Q: What does rev-vdW-DF2//r2SCAN+rVV10 give for F adsorbed on clean Ag(111), coverage 27.8 nm⁻² (periodic surface cell, 0.86 nm² in area) (remark: a rebuilt layer, which a real surface needn't reach; r2SCAN+rVV10 missed its lab check on level shifts)?
A: The work function is 5.95 eV and the work function change relative to the unmodified surface is 1.21 eV.

Q: What does r2SCAN+rVV10 give for polar Pca2₁ ZrO₂ with cation-site fractions of 6.25% Ca and 12.5% Nb (zero stress, single Zr₂₆Nb₄Ca₂O₆₄ SQS, lowest-energy unconstrained switching path found, 32 f.u. reversed)?
A: The average volume per cation in the transition-state structure is 33.93 Å^3 and the computed E_gap (at the transition state) is 3.56 eV.

Q: What does RPBE//r2SCAN+rVV10 give for the etch reaction SnF4(s) + 2 N2H4(g) → SnF4(N2H4)2(g) of SnF₄ bulk phase in I4/mmm (remark: only r2SCAN+rVV10 has a lab check's verdict)?
A: The overall reaction energy, normalised to the number of atoms removed is -1.43 eV.

Task: estimate the binary-encounter-Bethe (BEB) theory on G0W0 levels//ωB97X-D3(BJ) result for gaseous MgCp(tBu) (name: (tert-butyl)(cyclopentadienyl)magnesium) (remark: not checked against measurements).
Answer: total electron impact ionisation cross-section at 50 eV 26.4 Å², total electron impact ionisation cross-section at 70 eV 27.4 Å², total electron impact ionisation cross-section at 100 eV 26.2 Å², total electron impact ionisation cross-section at 200 eV 20.2 Å², total electron impact ionisation cross-section at 500 eV 11.6 Å² and total electron impact ionisation cross-section at 1000 eV 6.99 Å²

Task: estimate the HSE06 result for interstitial O near the interface of amorphous Al2O3 on amorphous In3GaZn2O8 (1.3 Å into the amorphous Al2O3 from interface 1, bonded to 2 O at charge +2, bonded to 3 Al at charge -2) (remark: one site in one model; includes a wider rearrangement of the stack; the defect moves or rebonds away from this site; not converged with the cell's size; its depth differs with its charge; this method missed its lab check).
Answer: effective electron correlation energy, U_eff, of the defect in charge state 0 0.74 eV and effective electron correlation energy, U_eff, of the defect in charge state -1 -0.78 eV

Task: estimate the LAK on r2SCAN geometries result for an In atom (bonded to 5 O; 3.80 Å from the defect) at interstitial H (charge -1; as H on metal; nearest metals In at 1.8 Å, In at 1.8 Å, Ga at 3.0 Å, Ga at 3.1 Å and In at 3.3 Å) in amorphous indium gallium oxide with an atomic In:Ga ratio of 2:1 (remark: such values missed their lab check, which had only other elements; a learned potential made the glass; usually not the lowest form at this charge; the sign means little, as η is near 1).
Answer: ¹¹⁵In C_Q -282 MHz

Task: estimate the CCSD(T)//ωB97X-D3(BJ) result for Pt(CH₃)₂(CO) + Cl₂ → Pt(CH₃)₂Cl₂(CO) (gas phase, oxidative addition) (remark: the same calculation in ωB97M-V missed its lab check on transition metals' reaction enthalpies).
Answer: enthalpy change from reactants to products at 298 K -230.5 kJ/mol

Task: estimate the r2SCAN result for a free-standing 1.11 nm thick (001) film of NiSi in Pnma, #62 (16-atomic-layer slab, Si-terminated on both sides, unrelaxed spacing of 0.59 Å to the subsurface Ni layer, ordered O adlayer of 5.9 atoms/nm² on the top surface).
Answer: vertical distance of oxygen above the slab's uppermost atom 0.76 angstrom and closest contact distance from adsorbed oxygen to any silicon atom 1.60 angstrom

Q: What does optB86b-vdW on r2SCAN geometries give for a Sn atom occupying a Si lattice site (Sn_Si) in TiSi₂ in Cmcm, #63 (most stable of the symmetry-inequivalent sites, chemical-potential limits from the pure elements or the onset of spontaneous vacancies, other compounds neglected) (remark: not checked against measurements)?
A: The defect formation energy of dissolved Sn, Ti-rich chemical potentials, bulk Sn reference is 0.48 eV and the defect formation energy of dissolved Sn, Si-rich chemical potentials, bulk Sn reference is 1.33 eV.

Q: What does collision-limit rate theory on CCSD(T)//ωB97X-D3(BJ) give for the ligand redistribution Ga(C₂H₅)(CH₃)₂(g) + Al(CH₃)₃(g) → Ga(CH₃)₃(g) + Al(C₂H₅)(CH₃)₂(g) (remark: not checked against measurements; no saddle was found, and the real rate may be far lower)?
A: The log10 of an upper limit on the rate constant (cm³ molecule⁻¹ s⁻¹) at 100 °C in the high-pressure limit is -10.3, the log10 of an upper limit on the rate constant (cm³ molecule⁻¹ s⁻¹) at 200 °C in the high-pressure limit is -10.1, the log10 of an upper limit on the rate constant (cm³ molecule⁻¹ s⁻¹) at 300 °C in the high-pressure limit is -10.0 and the log10 of an upper limit on the rate constant (cm³ molecule⁻¹ s⁻¹) at 400 °C in the high-pressure limit is -9.9.

Q: What does HSE06 on r2SCAN geometries give for a Ga atom (bonded to 4 O; 3.55 Å from the defect) at interstitial H (charge -1; as H on metal; nearest metals Zn at 1.7 Å, Zn at 1.7 Å, Ga at 3.1 Å, Ga at 3.2 Å and Ga at 3.4 Å) in amorphous gallium zinc oxide with an atomic Ga:Zn ratio of 1:1 (remark: such values missed their lab check; a learned potential made the glass; usually not the lowest form at this charge; the sign means little, as η is near 1)?
A: The gallium-71 quadrupolar coupling C_Q is -14.5 MHz.

Q: What does LAK with a full core hole on r2SCAN geometries give for an O atom (neighbours Zn at 1.96 Å (which has 4 O), In at 2.07 Å (5 O), In at 2.16 Å (5 O), In at 2.37 Å (6 O)) in amorphous In-Ga-Zn oxide (In:Ga:Zn = 2:1:3) (defect-free, quenched sample 6, 1 eV broadening, energy scale calibrated to ZnO's measured peak) (remark: such values missed their lab check; a learned potential made the glass)?
A: The leading-edge position of the O K-edge XAS at σ_abs = 0.25 Mb is 531.31 eV, the normalized first moment of the O K-edge XAS spectrum over 528–548 eV is 538.40 eV, the oxygen K-edge absorption peak energy (1st of 4 peaks) is 532.8 eV, the hν at the 2nd of 4 O K-edge absorption maxima is 535.1 eV, the O K-edge XAS peak energy E_peak (3rd of 4) is 538.1 eV and the O K-edge XANES peak energy (peak 4 of 4) is 544.5 eV.

Task: estimate the HSE06 result for the N-Nb pair (N_O–Nb_Zr) in baddeleyite (ZrO₂) (charge +1, spin 1/2, on the O site with 3 Zr at a mean 2.09 Å, about C1 symmetry, nucleus: O with 1 Nb at 1.91 Å and 2 Zr at 2.18 to 2.26 Å, 2.66 Å from the atom with the most spin) (remark: this charge is never the stable one; the sign means little, as η is near 1).
Answer: ¹⁷O quadrupole coupling constant -1.47 MHz and electric field gradient asymmetry parameter 0.91

Task: estimate the G0W0@ωB97X-D3(BJ)//ωB97X-D3(BJ) result for gaseous MoCpBr2 (name: dibromo(cyclopentadienyl)molybdenum) (remark: not checked against measurements).
Answer: vertical ionization energy from occupied level 13 (counted from the HOMO, degenerate levels as one) 11.1 eV, vertical ionization energy from occupied level 14 (counted from the HOMO, degenerate levels as one) 11.2 eV, vertical ionization energy from occupied level 15 (counted from the HOMO, degenerate levels as one) 11.4 eV, vertical ionization energy from occupied level 16 (counted from the HOMO, degenerate levels as one) 11.8 eV, vertical ionization energy from occupied level 17 (counted from the HOMO, degenerate levels as one) 14.5 eV and vertical ionization energy from occupied level 18 (counted from the HOMO, degenerate levels as one) 14.6 eV

Q: What does r2SCAN+rVV10//rev-vdW-DF2 give for Al(CH3CH(CH2)CH3)3 adsorbed on Al/Sc-terminated Al3Sc(111) precovered with 6.9 Br per nm² (slab area 2.03 × 10⁻¹⁴ cm² per cell) (remark: the same calculation in rev-vdW-DF2 missed its lab check on clean surfaces)?
A: The adsorption energy (negative values indicate binding) is -0.82 eV.

Task: estimate the HSE06 on r2SCAN geometries result for a Zn atom (bonded to 4 O; 3.58 Å from the defect) at an O vacancy (charge 0; the missing O was bonded to 1 In and 3 Zn; nearest metals Zn at 1.5 Å, Zn at 1.6 Å, Zn at 1.6 Å, In at 2.4 Å and Zn at 3.6 Å) in amorphous 1:1:4 indium-gallium-zinc oxide (remark: such values missed their lab check; a learned potential made the glass).
Answer: ⁶⁷Zn C_Q -29.5 MHz

Q: What does HSE06 give for Sc on Hf's site next to Zr on Hf's site in monoclinic HfO2 in P21/c (charge +1, spin 1, about C1 symmetry, nucleus: O with 1 Zr at 2.04 Å, 1 Hf at 2.07 Å and 1 Sc at 2.16 Å, 2.56 Å from the atom with the most spin)?
A: The smallest-magnitude principal value of the ¹⁷O hyperfine tensor is 0.02 MHz, the intermediate-magnitude principal value of the ¹⁷O hyperfine tensor is 0.48 MHz, the principal component of A(¹⁷O) with the largest absolute value is -20.4 MHz and the core spin-polarisation contribution to A_iso(¹⁷O) is 5.91 MHz.

Task: estimate the ωB97M-V/SMD//B3LYP-D4 result for the aqueous oxidation of the Si-Si bond of SiHF-Si on an edge of a ten-atom cage cut from silicon and capped with H, as on a (100) face (a cluster model of silicon) by H2SO5 (3 further explicit waters, etchant at 1 mol/L, its parts already together, multistep oxidation) (remark: this method missed its lab check; the change with temperature is unreliable).
Answer: Gibbs free energy of activation ΔG‡ at 80 °C for the greatest climb from the reactants or any previously reached minimum 102.3 kJ/mol, decadic logarithm of the Eyring–Polanyi rate per bond in s⁻¹ at 80 °C with the pre-formed etchant complex at 1 mol dm⁻³ -2.3, Gibbs free energy of activation ΔG‡ at 130 °C for the greatest climb from the reactants or any previously reached minimum 112.3 kJ/mol and decadic logarithm of the Eyring–Polanyi rate per bond in s⁻¹ at 130 °C with the pre-formed etchant complex at 1 mol dm⁻³ -1.6

Task: estimate the r2SCAN+rVV10 result for an Gd_Hf + V_O complex at the (100)-plane 180° domain wall in Pca2₁ orthorhombic Hf₀.₅Zr₀.₅O₂ (tetragonal mode reversed, polar layers unshifted, cations ordered in alternating (001) planes, net defect charge +1, positions (0, 0, 0) and (0.25, -0.25, 0.25) in the non-polar parent unit cell, O site with CN = 3, 51 Å² of wall per defect pair) (remark: not checked against measurements; uncorrected for its images' field, which can attract the wall).
Answer: magnitude of the defect energy difference between the two domains 0.008 eV

Task: estimate the HSE06 result for a Si atom (bonded to 1 O at 1.71 Å, 3 N at 1.75 to 1.81 Å and 1 Se at 2.44 Å; bonded to the added Se; 2.0 Å into the amorphous Si3N4 from the interface) at an N dangling bond (backed by two Si) with Se in place of the N (charge -2; 3.7 Å into the amorphous Si3N4 from the interface) in a stack of SiO₂/Si₃N₄ interface (remark: one small model of the interface; atoms move off their sites).
Answer: ground-state intrinsic atomic orbital (IAO) charge on the silicon atom 1.40 e

Task: estimate the HSE06 result for interstitial H atom in the vicinity of the a-Y₂O₃/a-SiO₂ interface (1.3 Å from interface 1 in a-SiO₂, bonded to 1 O for q = +1 and to 1 Si for q = -1, EF at the VBM of a-Y₂O₃, relative to H₂ molecules) (remark: one site in one model; not checked against measurements).
Answer: defect formation energy in charge state +1 -3.06 eV and defect formation energy in charge state 0 2.51 eV

Q: What does r2SCAN+rVV10 give for hexafluoroacetylacetone (enol) adsorbed on hydroxylated bixbyite In2O3(111), with 3.4 bridging OH per nm² (non-dissociative adsorption, θ = 0.56 nm⁻²) (remark: at best metastable, as a reacted form is lower in r2SCAN+rVV10)?
A: The shortest adsorbate–surface C–In distance is 2.46 angstrom, the shortest adsorbate–surface O–In distance is 2.32 angstrom, the shortest adsorbate–surface C–O distance is 1.42 angstrom, the d_min(H···F) for O-H···F hydrogen bonds donated by the surface is 2.11 angstrom, the largest-magnitude change in C-C bond length on adsorption (signed) is 0.145 angstrom and the largest C-O bond length change, adsorbed minus free molecule is 0.097 angstrom.

Q: What does rev-vdW-DF2 on r2SCAN+rVV10 geometries give for the reaction Si-N + H2 → Si-H + H-N of one molecule with one Si-N bond in non-crystalline Si₄O₅N₂ (N bound to 3 Si is displaced from Si with 2 O and 2 N ligands, at a single representative 1.74 Å bond forming Si–N–Si angles of 115° and 126°) (remark: not checked against measurements; a learned potential made the glass)?
A: The energy of the unreacted molecule adjacent to the bond vs. the isolated molecule and guest-free glass is 0.05 eV.

Q: What does LC-ωPBE-D3(BJ)/SMD//B3LYP-D4 with no outer waters give for the aqueous equilibrium [Cu(NO3)2(H2O)4] + NO3⁻ ⇌ [Cu(NO3)3(H2O)2]⁻ + 2 H2O (ligand, in any protonation state: nitrate) (remark: the same calculation in ωB97M-V/SMD missed its lab check; the method's mean absolute error on like measurements is 10.4 log units)?
A: The log10 of the association constant at 25 °C is 2.6.

Task: estimate the r2SCAN with HSE06 band edges result for the Au interstitial (Auᵢ) in YAG (Y₃Al₅O₁₂) in Ia-3d, #230 (using elemental reference phases for the atomic chemical potentials) (remark: a lower state may be missing; not checked against measurements).
Answer: formation energy with the Fermi level at midgap 6.44 eV and lowest-formation-energy charge state at midgap 1 e

Task: estimate the r2SCAN on HSE06 geometries result for the Zr-N pair (Zr_Al–Nᵢ) in wurtzite AlN in P6₃mc, #186 (charge -1, spin 1/2, about C1 symmetry, nucleus: N with 3 Al at 1.76 to 2.00 Å and 1 Zr at 2.05 Å, part of the defect, 2.06 Å from the atom with the most spin) (remark: this charge is never the stable one; in a test radical the isotropic part was over 25% off the all-electron value).
Answer: ¹⁴N Fermi contact hyperfine constant 45.8 MHz and ¹⁴N anisotropic hyperfine constant b (A∥ = a + 2b) 22.2 MHz

Task: estimate the rev-vdW-DF2 result for the sublimation Ag2(C10H19N2)2(s) → Ag2(C10H19N2)2(g) (C10H19N2 has SMILES CC(C)(C)N=C1CCC(C)(C)[N-]1) (crystal of discrete molecules packed in P21/c, 2 f.u. in the primitive cell) (remark: this method missed its lab check on differences between like compounds; this functional's sublimation energies depend on the pseudopotentials).
Answer: enthalpy of sublimation at 298 K 157.3 kJ/mol

Task: estimate the r2SCAN on r2SCAN+rVV10 geometries result for a Si atom (in C3H9Si; bonded to 3 C, and to Al of the surface) of the adsorbed product of the step SiHMe3 → SiMe3* + H* on bare Al(111) slab (adsorbed at an areal density of 0.91/nm²) (remark: the product may have lower forms).
Answer: ground-state Bader charge of Si 1.66 e, Si Bader charge (core-hole state, incl. hole charge) 0.99 e and core-hole-induced increase in the adsorbate's Bader electron count (overestimates CT) 0.60

Task: estimate the r2SCAN ΔSCF on r2SCAN+rVV10 geometries result for a surface O atom (bonded to 3 La, and to Al of the adsorbate; 0.8 Å below the adsorbate-free surface's top heavy atom) beside the adsorbed product of the step O-AlEt2* + H2O → O-AlEt(OH)* + C2H6 (earlier: AlEt3 monomer binds at O-H and loses Et as C2H6) on hydroxylated (0001) slab of hexagonal La₂O₃ (OH coverage: 10.0 nm⁻²) (adsorbed at an areal density of 0.83/nm²) (remark: its lab check passed, but had no case like this; one of several forms of this termination; the surface is metastable, as it has a lower form; the substrate's O line converged slowly; the product may have lower forms; a little less sure, as it converged slowly).
Answer: XPS chemical shift of O 1s from the substrate component 0.80 eV and final-state term of ΔEB(O 1s) relative to the substrate peak 0.66 eV

Task: estimate the rev-vdW-DF2//r2SCAN+rVV10 result for the reaction Hf(acac)3* + F* + Sn(acac)2(g) → Hf(acac)4* + SnF(acac)(g) at a top Hf atom (originally bonded to 6 F) on HfF4(-111) (1.78 nm² cell) (remark: not checked against measurements; a state may be metastable; crowded by its periodic images).
Answer: energy of reaction for ligand uptake 0.32 eV

Q: What does LDA on r2SCAN+rVV10 geometries give for an m-HfO₂ (-111) slab in vacuum (P21/c, 6 cation layers) (bare 2×1 supercell of 87 Å² with 2 La substituting for Hf and 1 O vacancy, dopants in cation layer 2 from the surface) (remark: the same calculation in r2SCAN+rVV10 missed its lab check)?
A: The E_seg vs. slab center (negative favors segregation) is -0.213 eV per La.

Q: What does r2SCAN give for the B-vacancy pair (B_Ga–V_Ga) in wurtzite GaN in P6₃mc, #186 (charge -1, C1 symmetry, local vibrational mode: the 5th highest of 6 found about its light atoms, in a phonon gap) (remark: its lab check passed, but had no case like this)?
A: The harmonic vibrational frequency shift on substituting ¹⁰B for the defect's ¹¹B is 4.6 cm⁻¹.